formula & space group & method & mean density of states in a window of roughly ±0.2 eV centred on E$_F$ [states/eV per atom] \\
\hline
Hf$_2$OS & P6$_3$/mmc, hexagonal & PBEsol+SOC & 0.363 \\